LiF(100), ligand transfer F* + In(CH3)3 → CH3* + InF(CH3)2, which hands CH3 to a top Li atom (originally bonded to 5 F), 1.18 nm² surface cell; RPBE//r²SCAN+rVV10 (remark: not checked against measurements; the ligand ends on another atom); ΔE_rxn (separated reactants → separated products) 2.27 eV
reaction Ni(Cp)* → Ni(cyclo[CCHCHCHCH])* + H* on Al-terminated NiAl(100); optB88-vdW//rev-vdW-DF2 (remark: this method puts whole depositions too far uphill); ΔEr (each adsorbed species calculated separately) 0.02 eV
splitting of Hf(NH₃)I₃* into HfI₃* + NH₃* on the mixed hafnium/nitrogen-terminated HfN(100) surface; r²SCAN+rVV10//rev-vdW-DF2 (remark: this method puts whole depositions too far uphill); ΔEr (each adsorbed species calculated separately) -0.05 eV
loss of O from cyclo[CH(O)CHCHCHCHCH](a) to yield C₆H₆(a) + O(a) on Rh(100); optB88-vdW//rev-vdW-DF2 (remark: not checked against measurements); ΔEr (each adsorbed species calculated separately) -1.18 eV
amorphous SiO2 of low density, reaction Si-O + NH3 → Si-NH2 + H-O of one molecule with one Si-O bond, mean over 3 typical bonds; r²SCAN on r²SCAN+rVV10 geometries (remark: the same calculation in r2SCAN+rVV10 missed its lab check on reaction energies; the glass is a bond-switching model); ΔE_rxn (vs. free molecule + empty glass, negative = favourable) 1.07 eV
reaction Co(tmeda)Cl* → CoCl* + tmeda* on Co/Si-terminated CoSi2(110), tmeda: tetramethylethylenediamine; RPBE//rev-vdW-DF2 (remark: this method puts whole depositions too far uphill); ΔEr (each adsorbed species calculated separately) -0.58 eV
CH₃C(O)₂CHCO* fragmentation step giving CH₃C(CH)(O)O* + CO* on an Ir(100) slab; RPBE//rev-vdW-DF2 (remark: not checked against measurements); ΔEr (each adsorbed species calculated separately) -0.93 eV
rutile-structured GeO₂ (110) surface without adsorbates, etch step *GeBr2 + HBr(g) → *GeBr2-Br + H (on 1 O) (HBr splitting its H-Br bond; once the site has reacted with 2 HBr), 1.07 nm² surface cell; r²SCAN+rVV10 (remark: not checked against measurements; other bonds change too; sensitive to the slab's thickness; the product isn't quite the equation's); energy of the product state with respect to the non-interacting reactants 0.20 eV
hydroxylated monoclinic HfO2(-111), with 2.3 terminal OH and 2.3 bridging OH per nm², reaction O-H* + CoCp2 → O-Co(C5H5)* + CpH (first ligand exchange), 1.31 nm² cell; rev-vdW-DF2//r²SCAN+rVV10 (remark: not checked against measurements; its electronic state is in doubt); ΔE_rxn from the separated reactants to the separated products 0.72 eV; desorption energy of the gaseous product 0.62 eV
LaF3(0001), ligand transfer F* + SiF2Cl2 → Cl* + SiF3Cl, which hands Cl to a top La atom (originally bonded to 9 F), 1.33 nm² cell; RPBE//r²SCAN+rVV10 (remark: not checked against measurements; other bonds change too); ΔE from the most strongly bound state found to the isolated products -0.35 eV
CH₃NC(CH₃)O* dissociation to CH₃C(O)NCH₂* + H* at the (111) surface of copper; rev-vdW-DF2 (remark: not checked against measurements); ΔEr (each adsorbed species calculated separately) 0.74 eV
Ge(111) with one F on each top Ge atom, etch step (*Ge)2GeF2 + Cl(g) → (*Ge)GeClF2 + *Ge• (Cl• breaking the Ge-Ge back bond; once the site has reacted with 1 F2), 1.25 nm² surface cell; rev-vdW-DF2//r²SCAN+rVV10 (remark: not checked against measurements; an adsorbed atom starts beneath the surface; the path was followed in a higher electronic state; without the halogen atom's spin-orbit coupling); reaction energy ΔEr from the isolated reactants to the product -2.05 eV
hydroxylated rutile SnO2(110), with 4.7 terminal OH and 4.7 bridging OH per nm², reaction O-Sn(iPr)(NMe2)2* + H2O → O-Sn(iPr)(NMe2)(OH)* + HNMe2 (co-reactant's ligand exchange; following O-H* + Sn(iPr)(NMe2)3 → O-Sn(iPr)(NMe2)2* + HNMe2; the grafted Sn is bonded to one O of the surface), 1.29 nm² cell; RPBE//r²SCAN+rVV10 (remark: not checked against measurements; charge probably enters the slab's conduction band, so it's sensitive to the k-mesh and method; sensitive to the slab's thickness); energy of reaction from isolated reactants to isolated products, at the best site identified -0.65 eV
Si(100)-(2×1) passivated with one Cl per dimer atom (two per dimer), etch step (*Si)SiCl3 + *Si-Cl → *Si-*Si + SiCl4(g), where the two that stay were already bonded before the step (SiCl4 leaving, with a neighbour's Cl; once the site has reacted with 2 Cl2; Ge in place of one of the site's Si neighbours), 1.18 nm² surface cell; rev-vdW-DF2//r²SCAN+rVV10 (remark: not checked against measurements; includes the strain of a crowded layer; the atom is taken from another neighbour than the equation's); E_rxn to the separated products, best site found -1.46 eV
reaction Ni(tmeda)(C2H4)Cl* → Ni(tmeda)Cl* + C2H4* on Ni(111), tmeda: tetramethylethylenediamine; rev-vdW-DF2 (remark: this method puts whole depositions too far uphill); ΔEr (each adsorbed species calculated separately) -0.67 eV
Si₃H₈* + I* → SiH₃SiH₂SiH₂* + HI* step on Si-terminated MoSi₂(112) (tetragonal phase) at 5.6 nm⁻² I precoverage, surface cell area 1.24 nm²; rev-vdW-DF2 (remark: not checked against measurements; the surface itself rearranges; the layer rearranges into a higher form than its reference, and a lower one may exist; the search may have missed a lower arrangement of the layer); ΔEr (each adsorbed species calculated separately) 0.54 eV